Computed values

With vdW-DF-cx, we obtain for Mo4C3 in R-3m a formation energy of -0.04 eV/atom.